transition-state theory on r²SCAN+rVV10 (no better than guessing on published processes) run on bare Ru(0001) versus dried amorphous SiO2, with strained, exposed Si and 1.4 free OH per nm², initial uptake of tricarbonyl(trimethylenemethane)ruthenium after the inhibitor aniline (100 Pa; a layer with a one-molecule gap in each cell wherever it stays), precursor at 10 Pa (remark: this method missed its lab check on sticking probabilities; first steps on ideal surfaces, not a film's selectivity; one patch of a glass that a learned potential made; the limits are for a further step that takes 1 s or no time; the slab has a lower form; this approach missed its lab check on selectivity; uptake on Ru(0001) may be too high) finished: lower limit of log10 of the uptake rate on Ru(0001) over that on dried SiO2 (350 °C) = 7.2, upper limit of log10 of the uptake rate on Ru(0001) over that on dried SiO2 (350 °C) = 11.8
transition-state theory on rev-vdW-DF2//r²SCAN+rVV10 run on bare (110) face of tungsten, reaction Mo(cht)(CO)3 → Mo(cht)(CO)2* + CO* (Mo(cht)(CO)3 = tricarbonyl(cycloheptatriene)molybdenum) at a full inhibitor layer of 3-hexyne (bound by hexyne → C6H9* + ½ H2; 3.4 per nm²), 1.48 nm² slab cell, gas phase at 10 Pa (remark: not checked against measurements; a product has no bond to the surface, and might desorb; an unconfirmed saddle; the product can fall back, so it assumes a further step that takes 1 s; with estimated vibrations) finished: log10(net TOF / s⁻¹) at 150 °C, without competing reactions = -29.9, log10(net TOF / s⁻¹) at 250 °C, without competing reactions = -27.7, log10(net TOF / s⁻¹) at 350 °C, without competing reactions = -26.2
DD-PBE0 run on amorphous InGaZnO4 (quenching rate = 270 K/ps) containing one interstitial O2 molecule, cavity-adjacent position occupied in the 0 charge state by spin-triplet O2, both O atoms uncoordinated by metal (remark: a learned potential made the glass; not checked against measurements, and a related check on crystals missed; one site in one model; includes a lasting rearrangement of the glass) finished: (0/-2) charge transition level below the CBM = 0.91 eV, (0/-1) charge transition level below the CBM = 1.02 eV, (-1/-2) charge transition level below the CBM = 0.79 eV
B3LYP-D4/C-PCM run on cleavage of the Ge-H bond in GeF3-H by aqueous F⁻, plus 3 explicit H2O, etchant conc. 1 M, proceeding associatively (remark: this method missed its lab check; ωB97M-V's barriers for Ge and SiGe are far above those from measured etch rates) finished: free-energy increase ΔG at 25 °C between the two states identified by ωB97M-V as setting the barrier = 102.1 kJ/mol
HSE06-D3(BJ)//r²SCAN+rVV10 run on otherwise H-covered Ge/Si(001)-(2×1) with 1 ML Ge, reaction Cl* + H* → HCl(g) (recombinative desorption; both atoms leave one Ge atom) with both atoms from the first of two neighbouring top atoms that aren't dimerised (GeH-Cl and GeH-H), surface supercell of 2.36 nm² (remark: not checked against measurements) finished: energy of reaction to the separated products = 1.48 eV, ΔE_rxn (adsorbed products, before desorption) = 1.23 eV, desorption energy of the gaseous product = 0.25 eV
r²SCAN run on cubic C [Fd-3m], B on C's site at the Lomer edge dislocation, Burgers vector 1/2⟨110⟩, line along ⟨110⟩, glide plane (001), core structure: 5/7 ring, one defect per 10.1 Å of line (remark: this method missed its lab check in Si; the crystal between the cell's cores is strongly sheared) finished: binding energy to the dislocation (positive = attractive) at a Fermi level 0.05 eV above the VBM = 1.56 eV, binding energy to the dislocation (positive = attractive) at a Fermi level 3.5 eV above the VBM = 1.56 eV
optB88-vdW//rev-vdW-DF2 run on reaction iPr-dad* → CH3CH(CH3)NCHCNCH(CH3)CH3* + H* on Co/Si-terminated CoSi(100), iPr-dad: 1,4-diisopropyl-1,4-diazabutadiene (remark: the same calculation in rev-vdW-DF2 missed its lab check) finished: ETS − EIS, with the adsorbed reactant as initial state = 0.52 eV, apparent activation barrier, referenced to the gas-phase reactant = -2.22 eV
LAK on r²SCAN geometries run on amorphous In-Ga-Zn-O (In:Ga:Zn = 2:2:1), In atom (bonded to 6 O; to 5 O without the defect; 3.57 Å from the defect) at interstitial H (charge -1; as H on metal; nearest metals In at 1.8 Å, In at 2.1 Å, Ga at 3.3 Å, Zn at 3.4 Å and In at 3.6 Å) (remark: such values missed their lab check, which had only other elements; a learned potential made the glass; usually not the lowest form at this charge) finished: quadrupole coupling constant C_Q of ¹¹⁵In = -308 MHz
LC-ωPBE-D3(BJ)/SMD//B3LYP-D4 run on Si–O bond scission by the HF2⁻ ion in water for the SiH2(OSiH3)–OSiH3 cluster model of hydrogen silsesquioxane (HSQ), plus 3 explicit H2O, etchant conc. 1 M, proceeding associatively (remark: this method missed its lab check; the change with temperature is unreliable) finished: lg(k/s⁻¹) per bond from Eyring theory at 80 °C and c(etchant) = 1 mol/L = 4.1
transition-state theory on rev-vdW-DF2//r²SCAN+rVV10 run on bare (0001) face of ruthenium, reaction AlCl3 → AlCl2* + Cl* at a full inhibitor layer of aniline (bound by aniline → C6H6N* + ½ H2; 1.9 per nm²), less one molecule per cell,, 1.57 nm² slab cell, gas phase at 10 Pa (remark: not checked against measurements; the product can fall back, so it assumes a further step that takes 1 s; with estimated vibrations) finished: log10(net TOF / s⁻¹) at 150 °C, without competing reactions = 4.1, log10(net TOF / s⁻¹) at 250 °C, without competing reactions = 3.7, log10(net TOF / s⁻¹) at 350 °C, without competing reactions = 3.2
DD-r²SCAN run on AlN, Sb_{N}, lowest-energy configuration for each charge state (remark: not checked against measurements) finished: minimum principal component of the elastic dipole tensor, charge state +2, Fermi level at the valence band maximum (positive for expansion) = 21.2 eV, intermediate principal value of the elastic dipole tensor (positive = expansive) for charge state +2, Fermi level at the VBM = 28.7 eV, P1 in the +2 charge state for EF = Ev (elastic dipole principal values ordered P1 ≥ P2 ≥ P3, positive for dilatation of the crystal) = 35.9 eV
B2GP-PLYP-D3(BJ)//ωB97X-D3(BJ) run on gaseous HfCpMe2, name: (cyclopentadienyl)dimethylhafnium (remark: not checked against measurements) finished: vertical ionisation energy (VIE) = 6.18 eV, adiabatic ionisation potential (AIP) = 5.92 eV, electron affinity (vertical) = 0.31 eV, EA (adiabatic) = 0.38 eV, E(neutral) − E(anion) at the anion's equilibrium geometry = 0.43 eV
r²SCAN run on Sn-doped Pbcn HfO2 (6.25 cat.% Sn), fully relaxed, single Hf30Sn2O64 SQS (remark: not checked against measurements) finished: shortest pseudocubic lattice parameter = 4.899 angstrom, middle pseudocubic lattice parameter = 5.220 angstrom, pseudocubic long-axis length = 5.737 angstrom
harmonic transition-state theory on r²SCAN+rVV10//rev-vdW-DF2 run on the reaction Si(CH3)2(OC(CH3)(CHC(CH3)(O)))* → Si(CH3)(OC(CH3)(CHC(CH3)(O)))* + CH3* on Co(0001) (remark: the same calculation in rev-vdW-DF2 missed its lab check on barriers; its magnetic state may differ from rev-vdW-DF2's) finished: log10 kf(200 °C) in s⁻¹ = 4.4, log10 kf(300 °C) in s⁻¹ = 5.8, log10 kf(400 °C) in s⁻¹ = 6.7, log10 of the reverse rate constant in s⁻¹ at 300 °C, per site at unit coverages = 3.6
r²SCAN run on Mo_Al at the Σ5 (310)[001] STGB of CsCl-type RuAl, replacing aluminum 2.5 Å from the grain-boundary plane, one solute atom for every 0.84 nm² (remark: not checked against measurements) finished: energy of the segregated solute minus that of the solute on a substitutional site in bulk RuAl = 0.78 eV
r²SCAN run on amorphous ternary oxide containing indium and gallium in a mole ratio of 1 to 1, O atom (bonded to 1 In and 2 Ga; 3.23 Å from the defect) at an O vacancy (charge 0; the missing O was bonded to 2 In and 1 Ga; nearest metals In at 1.8 Å, In at 2.3 Å, Ga at 3.0 Å, Ga at 3.1 Å and Ga at 3.3 Å) (remark: such values missed their lab check; a learned potential made the glass; the sign means little, as η is near 1) finished: ¹⁷O C_Q = 4.64 MHz, electric field gradient asymmetry parameter = 0.93